Calculated properties

tetragonal Sn$_2$Ag$_2$Y (I4/mmm, tetragonal) by r2SCAN => second-order elastic constant C$_{11}$ 95.8 GPa, second-order elastic constant C$_{12}$ 65.4 GPa, second-order elastic constant C$_{13}$ 61.1 GPa, second-order elastic constant C$_{33}$ 118 GPa, second-order elastic constant C$_{44}$ 28.5 GPa, second-order elastic constant C$_{66}$ 26.4 GPa
Rb2TlCl3 (Immm) by r2SCAN shifted to the HSE06 gap + spin-orbit coupling => index of refraction for a-polarized light (589 nm) 1.76, refractive index for 589 nm light polarised parallel to the b-axis 1.80, refractive index for 589 nm light polarised parallel to the c-axis 1.76
tetragonal InHg$_2$Li$_2$ (P4/mbm, tetragonal) by r2SCAN => colour parameter L* 89, CIE a* 4, CIELAB b* 3, chroma in the CIE L*a*b* colour space 5
trigonal InPbCsCl$_6$ (P312, trigonal) by HSE06 => calculated smallest direct band-gap energy E$_g$,dir 4.77 eV, calculated band-gap energy (incl. SOC) 4.50 eV, calculated E$_g$^dir (with SOC) 4.64 eV
tetragonal Sn$_4$CuRh (I4/mcm, tetragonal) by r2SCAN => σ$_{abs}$/V for a small spherical nanoparticle in water at λ = 400–700 nm 11 μm²/μm³, σ$_{abs}$/V for a small spherical nanoparticle in water at λ = 700–1350 nm 2.9 μm²/μm³
tetragonal Bi$_2$Au$_2$Sr (I4/mmm, tetragonal) by r2SCAN+rVV10 => reflectivity at 450 nm 49 %, reflectivity at 550 nm 50 %, reflectivity at 633 nm 53 %, reflectivity at 650 nm 53 %
orthorhombic EuSrSi (Pnma, orthorhombic) by r2SCAN => average volume per atom 31.5 Å3/atom
monoclinic MnK$_2$PO$_3$F$_4$ (P2$_1$/c, monoclinic) by r2SCAN+U shifted to the HSE06 gap => long-wavelength limit of the optical refractive index n$_∞$ 1.49, electronic part of the relative permittivity (ε$_{el}$) 2.23, refractive index at 589 nm 1.51, optical birefringence (λ → ∞) 0.046, optical birefringence at 589 nm 0.051, Abbe number 50
orthorhombic Y$_2$SiAs (Cmcm, orthorhombic) by r2SCAN => interband ε$_2$ averaged over 800–2500 nm 14
monoclinic ordered RhSb$_{0.5}$As$_{0.5}$ (P2$_1$/m, monoclinic) by r2SCAN => ρ × λ (worst axis) 30.9 ×10⁻¹⁶ Ω m²
orthorhombic PbFeO$_4$B (Pnma, orthorhombic) by r2SCAN+U shifted to the HSE06 gap => long-wavelength limit of the optical refractive index n$_∞$ 2.10, electronic part of the relative permittivity (ε$_{el}$) 4.39, refractive index at 589 nm 2.18, optical birefringence (λ → ∞) 0.145, optical birefringence at 589 nm 0.172, Abbe number 16
triclinic Ag$_3$Br$_2$Cl$_2$ (P$\bar{1}$, triclinic) by r2SCAN+rVV10 => unscreened free-carrier plasma energy ħω_p 2.22 eV, smallest principal Drude plasma energy ħω_p 0.33 eV, lowest plasmon energy 2.03 eV, width of the transparency window above the plasmon 1.99 eV, solar absorptivity of the opaque material 63 %, VLT (10 nm film) 97 %
monoclinic NbSnF$_6$ (C2/m, monoclinic) by r2SCAN => DOS effective mass m$_d$* of the conduction band 3.4 m_0, 300 K effective density of conduction-band states N$_C$ 1.6e+20 cm⁻³, CB1–CB2 separation within the CBM spin channel 0.02 eV, exchange splitting between the conduction band minima of the two spin channels 0.41 eV, effective hole mass 5.7 m_0, m$_h$* (DOS) 3.2 m_0
orthorhombic HfNiCsS$_3$ (Cmcm, orthorhombic) by r2SCAN => 5p orbital population per Cs atom (occupied states) 6.0, occupied Cs 5p band center relative to the Fermi level -9.27 eV, 3d orbital population per Ni atom (occupied states) 8.7, occupied Ni 3d band center relative to the Fermi level -2.09 eV, 5d orbital population per Hf atom (occupied states) 2.8, 3p orbital population per S atom (occupied states) 4.8
tetragonal AuIr$_2$La$_5$ (I4/mcm, tetragonal) by r2SCAN => ρ × λ (worst axis) 23.2 ×10⁻¹⁶ Ω m², charge-current spin polarization P$_j$ 0.0 %
hexagonal Nb$_4$InC$_2$Bi (P$\bar{6}$m2, hexagonal) by r2SCAN => width of the energy range where the principal components of Re ε differ in sign 0.00 eV, interband ε$_2$ averaged over 800–2500 nm 40